Calculated properties

RPBE on r2SCAN geometries predicts that Mo on Al's site in ScAl (Pm-3m) (remark: not checked against measurements) has a Mo impurity formation energy, referenced to bulk Mo and bulk Al of 0.08 eV.
optB86b-vdW on r2SCAN geometries predicts that Pt_Mo in cubic Mo3Si (trimolybdenum silicide) (Pm-3n, no. 223) (chemical potentials bounded by the elemental phases or spontaneous vacancy formation, competing compounds not considered) (remark: not checked against measurements) has a defect formation energy of dissolved Pt, Mo-rich chemical potentials, bulk Pt reference of 1.24 eV and a defect formation energy of dissolved Pt, Si-rich chemical potentials, bulk Pt reference of 0.84 eV.
RPBE on r2SCAN geometries gives amorphous Ti35Al15N50 with one added Na atom (starting positions at the largest voids, after relaxation, mean over sites) (remark: not checked against measurements; a learned potential made the glass; the glass settled further at some sites) a dissolution energy relative to bulk Na of 0.71 eV.
optB86b-vdW on r2SCAN geometries predicts that Nb_Al in tetragonal TiAl3 (titanium trialuminide) (I4/mmm, no. 139) (lowest-energy inequivalent site) (remark: not checked against measurements) has a Nb impurity formation energy, referenced to bulk Nb and bulk Al of 0.60 eV.
r2SCAN meta-GGA predicts that Pt_V in hexagonal VN (vanadium nitride) (P-6m2, no. 187) (remark: not checked against measurements) has a Pt impurity formation energy, referenced to bulk Pt and bulk V of 6.39 eV.
RPBE on r2SCAN geometries gives Ga_Pt in cubic PtAl2 (platinum dialuminide) (Fm-3m, no. 225) (remark: not checked against measurements) a Ga impurity formation energy, referenced to bulk Ga and bulk Pt of 2.23 eV.
PBEsol on r2SCAN geometries predicts that amorphous W64B20N16 with one added Na atom (starting positions at the largest voids, after relaxation, mean over sites) (remark: not checked against measurements; a learned potential made the glass) has a dissolution energy relative to bulk Na of 2.67 eV.
RPBE on r2SCAN geometries gives Nb_i in hexagonal TaSi2 (tantalum disilicide) (P6222, no. 180) (remark: not checked against measurements) a dissolution energy of Nb, referenced to bulk Nb of 5.14 eV.
r2SCAN meta-GGA gives an extra Cd atom in amorphous Si3N4 (charge +1, Fermi level at mid-gap, mean over cells' lowest sites) (remark: not checked against measurements; a learned potential made the glass; the guest binds to a flaw of the glass in some cells; charge or spin leaves the guest in some cells) a dissolution energy relative to bulk Cd of 1.87 eV and a solution energy relative to a free Cd atom of 0.80 eV.
r2SCAN meta-GGA gives the V_Si–He complex in cubic CoSi2 (cobalt disilicide) (Fm-3m, no. 225) (He at Si vacancy, 7 Si and 6 Co neighbours, vacancy formation included, He gas and elemental Si references) (remark: not checked against measurements; a site further from the vacancy may bind it more) a solution energy without ZPE correction of 4.38 eV and a solution energy E_sol including zero-point energy of 4.50 eV.
PBEsol on r2SCAN geometries predicts that an Au-for-N substitution in molybdenum mononitride (MoN) (No. 62) (remark: not checked against measurements; the perfect host can distort, which makes this less sure) has an E_sol(Au) vs. bulk Au and N2 of 7.17 eV.
PBEsol on r2SCAN geometries predicts that Sn on Mo's site in MoC (P-6m2) (remark: not checked against measurements) has a Sn impurity formation energy, referenced to bulk Sn and bulk Mo of 5.32 eV.
r2SCAN meta-GGA gives In_Ta in hexagonal TaN (tantalum nitride) (P-62m, no. 189) (lowest-energy inequivalent site) (remark: not checked against measurements; may not be converged with the cell's size) an In impurity formation energy, referenced to bulk In and bulk Ta of 4.07 eV.
PBEsol on r2SCAN geometries predicts that amorphous Ti47N33O20 with one added Pt atom (starting positions at the largest voids, after relaxation, mean over sites) (remark: not checked against measurements; a learned potential made the glass; the glass settled further at some sites) has a dissolution energy relative to bulk Pt of 0.56 eV.
PBEsol on r2SCAN geometries predicts that amorphous Ru50Zr50 with one added Pt atom (starting positions at the largest voids, after relaxation, mean over sites) (remark: not checked against measurements; a learned potential made the glass) has a dissolution energy relative to bulk Pt of -1.40 eV and a saddle-point solution energy of the lowest-barrier hop vs. bulk Pt of -0.19 eV.
r2SCAN meta-GGA gives an extra Ag atom in amorphous Ga2O3 (charge +2, Fermi level at mid-gap, mean over cells' lowest sites) (remark: not checked against measurements; a learned potential made the glass) a dissolution energy relative to bulk Ag of 0.94 eV and a solution energy relative to a free Ag atom of -1.93 eV.
r2SCAN on r2SCAN+rVV10 geometries gives one CH4 molecule in GeS2 in the amorphous state (lowest-energy interstitial site of one cell, centre 3.28 Å from the nearest pristine host atom, shortest contact with the host H···S 2.98 Å) (remark: not checked against measurements; a learned potential made the glass) an incorporation energy E_inc (free-gas reference, negative means bound) of -0.04 eV.
r2SCAN meta-GGA gives amorphous Y2Si2O7 with one added Ru atom (charge q = +4, E_F − E_VBM = E_g/2, mean of the per-cell minimum-energy sites) (remark: not checked against measurements; a learned potential made the glass) a solution energy relative to a free Ru atom of -0.80 eV.
RPBE on r2SCAN geometries predicts that Sn on W's site in W (Pm-3n) (the lowest of the inequivalent sites) (remark: not checked against measurements) has a dissolution energy of Sn, referenced to bulk Sn of 1.72 eV.
r2SCAN+rVV10 on r2SCAN geometries predicts that an extra Ir atom in amorphous SiO2 of ordinary density, built by bond switching (charge 0, mean over cells' lowest sites) (remark: not checked against measurements; the glass is a bond-switching model) has a dissolution energy relative to bulk Ir of 4.76 eV and a solution energy relative to a free Ir atom of -2.81 eV.
r2SCAN+rVV10 on r2SCAN geometries gives amorphous La2Si2O7 with one added Rh atom (charge q = +3, E_F − E_VBM = E_g/2, mean of the per-cell minimum-energy sites) (remark: not checked against measurements; a learned potential made the glass) a dissolution energy relative to bulk Rh of 3.49 eV and a solution energy relative to a free Rh atom of -2.30 eV.
RPBE on r2SCAN geometries gives Y_Nb in trigonal Nb2N (diniobium nitride) (P-31m, no. 162) (remark: not checked against measurements) an Y impurity formation energy, referenced to bulk Y and bulk Nb of 0.55 eV.
PBEsol on r2SCAN geometries gives Pt_Ta in trigonal Ta2C (tantalum hemicarbide) (P-3m1, no. 164) (chemical potentials bounded by the elemental phases or spontaneous vacancy formation, competing compounds not considered) (remark: not checked against measurements) a defect formation energy of dissolved Pt, Ta-rich chemical potentials, bulk Pt reference of 2.14 eV and a defect formation energy of dissolved Pt, C-rich chemical potentials, bulk Pt reference of 1.15 eV.
PBE0-D3(BJ) on r2SCAN+rVV10 geometries gives one N2 molecule in TiSi2O6 in the amorphous state (lowest-energy interstitial site of one cell, centre 3.12 Å from the nearest pristine host atom, shortest contact with the host N···Ti 2.60 Å) (remark: not checked against measurements; a learned potential made the glass; bonds of the glass change) an incorporation energy E_inc (free-gas reference, negative means bound) of -0.22 eV.